DFT results

[r2SCAN] orthorhombic In3GeO6 in Cmc21: phonon-limited resistivity at 300 K along the best direction in r2SCAN = 24.47 μΩ cm
[r2SCAN] tetragonal SmPd5Zn2 in I4/mmm: phonon-limited resistivity at 300 K along the best direction in r2SCAN = 14.53 μΩ cm, ratio of the highest to the lowest resistivity by direction in r2SCAN = 1.17, phonon-limited resistivity at 77 K by Ziman's formula in r2SCAN = 2.99 μΩ cm, rise of the phonon-limited resistivity with temperature at 300 K in r2SCAN = 0.351 % per K, Drude lifetime of the electrons at 300 K in r2SCAN = 22.1 fs, plasma energy in r2SCAN = 3.70 eV
[r2SCAN] monoclinic NiPd3Si4 in P21/m: phonon-limited resistivity at 300 K along the best direction in r2SCAN = 13.80 μΩ cm
[r2SCAN] orthorhombic CsTi6Ge2Si4Te6 in Fmmm: phonon-limited resistivity at 300 K along the best direction in r2SCAN = 16.19 μΩ cm, ratio of the highest to the lowest resistivity by direction in r2SCAN = 392.49, phonon-limited resistivity at 77 K by Ziman's formula in r2SCAN = 2.75 μΩ cm, rise of the phonon-limited resistivity with temperature at 300 K in r2SCAN = 0.396 % per K, Drude lifetime of the electrons at 300 K in r2SCAN = 25.1 fs, plasma energy in r2SCAN = 2.78 eV
[r2SCAN] hexagonal Ca2Cu9Au in P-6m2: phonon-limited resistivity at 300 K along the best direction in r2SCAN = 4.70 μΩ cm, ratio of the highest to the lowest resistivity by direction in r2SCAN = 2.04, phonon-limited resistivity at 77 K by Ziman's formula in r2SCAN = 1.25 μΩ cm, rise of the phonon-limited resistivity with temperature at 300 K in r2SCAN = 0.355 % per K, Drude lifetime of the electrons at 300 K in r2SCAN = 18.3 fs, plasma energy in r2SCAN = 6.13 eV
[r2SCAN] La3S4 in I-43d: phonon-limited resistivity at 300 K along the best direction in r2SCAN = 359.55 μΩ cm, ratio of the highest to the lowest resistivity by direction in r2SCAN = 1.00, phonon-limited resistivity at 77 K by Ziman's formula in r2SCAN = 67.98 μΩ cm, rise of the phonon-limited resistivity with temperature at 300 K in r2SCAN = 0.352 % per K, Drude lifetime of the electrons at 300 K in r2SCAN = 3.1 fs, plasma energy in r2SCAN = 2.10 eV
[r2SCAN] C14 WBe2: phonon-limited resistivity at 300 K along the best direction in r2SCAN = 25.25 μΩ cm, ratio of the highest to the lowest resistivity by direction in r2SCAN = 1.62, phonon-limited resistivity at 77 K by Ziman's formula in r2SCAN = 2.91 μΩ cm, rise of the phonon-limited resistivity with temperature at 300 K in r2SCAN = 0.465 % per K, Drude lifetime of the electrons at 300 K in r2SCAN = 11.8 fs, plasma energy in r2SCAN = 3.50 eV
[r2SCAN] tetragonal BaCu9Zn4 in I4/mcm: phonon-limited resistivity at 300 K along the best direction in r2SCAN = 12.01 μΩ cm, ratio of the highest to the lowest resistivity by direction in r2SCAN = 1.27, phonon-limited resistivity at 77 K by Ziman's formula in r2SCAN = 2.53 μΩ cm, rise of the phonon-limited resistivity with temperature at 300 K in r2SCAN = 0.353 % per K, Drude lifetime of the electrons at 300 K in r2SCAN = 12.4 fs, plasma energy in r2SCAN = 5.31 eV
[r2SCAN] hexagonal Hf2TiInB4 in P-6m2: phonon-limited resistivity at 300 K along the best direction in r2SCAN = 15.59 μΩ cm, ratio of the highest to the lowest resistivity by direction in r2SCAN = 3.34, phonon-limited resistivity at 77 K by Ziman's formula in r2SCAN = 2.65 μΩ cm, rise of the phonon-limited resistivity with temperature at 300 K in r2SCAN = 0.405 % per K, Drude lifetime of the electrons at 300 K in r2SCAN = 19.0 fs, plasma energy in r2SCAN = 3.56 eV
[r2SCAN] half-Heusler MgAuSn: phonon-limited resistivity at 300 K along the best direction in r2SCAN = 7.43 μΩ cm, ratio of the highest to the lowest resistivity by direction in r2SCAN = 1.00, phonon-limited resistivity at 77 K by Ziman's formula in r2SCAN = 1.34 μΩ cm, rise of the phonon-limited resistivity with temperature at 300 K in r2SCAN = 0.354 % per K, Drude lifetime of the electrons at 300 K in r2SCAN = 14.3 fs, plasma energy in r2SCAN = 6.79 eV
[r2SCAN] kotulskite (PdTe): phonon-limited resistivity at 300 K along the best direction in r2SCAN = 22.32 μΩ cm, ratio of the highest to the lowest resistivity by direction in r2SCAN = 1.56, phonon-limited resistivity at 77 K by Ziman's formula in r2SCAN = 6.20 μΩ cm, rise of the phonon-limited resistivity with temperature at 300 K in r2SCAN = 0.343 % per K, Drude lifetime of the electrons at 300 K in r2SCAN = 5.1 fs, plasma energy in r2SCAN = 5.71 eV
[r2SCAN] tetragonal Y2BC2 in I4/mmm: phonon-limited resistivity at 300 K along the best direction in r2SCAN = 15.36 μΩ cm, ratio of the highest to the lowest resistivity by direction in r2SCAN = 3.54, phonon-limited resistivity at 77 K by Ziman's formula in r2SCAN = 2.70 μΩ cm, rise of the phonon-limited resistivity with temperature at 300 K in r2SCAN = 0.445 % per K, Drude lifetime of the electrons at 300 K in r2SCAN = 10.1 fs, plasma energy in r2SCAN = 4.06 eV
[r2SCAN] orthorhombic Ti3BeB5 in Imma: phonon-limited resistivity at 300 K along the best direction in r2SCAN = 13.15 μΩ cm
[r2SCAN] YIn6HfO12 in R-3: phonon-limited resistivity at 300 K along the best direction in r2SCAN = 28.13 μΩ cm, ratio of the highest to the lowest resistivity by direction in r2SCAN = 1.22, phonon-limited resistivity at 77 K by Ziman's formula = 1.59 μΩ cm, rise of the phonon-limited resistivity with temperature at 300 K in r2SCAN = 0.478 % per K, Drude lifetime of the electrons at 300 K in r2SCAN = 23.3 fs, plasma energy in r2SCAN = 2.57 eV
[r2SCAN] trigonal MgCu6Zn5 in P-3m1: phonon-limited resistivity at 300 K along the best direction in r2SCAN = 4.90 μΩ cm, ratio of the highest to the lowest resistivity by direction in r2SCAN = 1.13, phonon-limited resistivity at 77 K by Ziman's formula in r2SCAN = 0.98 μΩ cm, rise of the phonon-limited resistivity with temperature at 300 K in r2SCAN = 0.351 % per K, Drude lifetime of the electrons at 300 K in r2SCAN = 12.0 fs, plasma energy in r2SCAN = 8.96 eV
[r2SCAN] hexagonal V3CoBe3B2 in P-62m: phonon-limited resistivity at 300 K along the best direction in r2SCAN = 59.78 μΩ cm, ratio of the highest to the lowest resistivity by direction in r2SCAN = 1.32, phonon-limited resistivity at 77 K by Ziman's formula in r2SCAN = 4.82 μΩ cm, rise of the phonon-limited resistivity with temperature at 300 K in r2SCAN = 0.428 % per K, Drude lifetime of the electrons at 300 K in r2SCAN = 8.5 fs, plasma energy in r2SCAN = 2.97 eV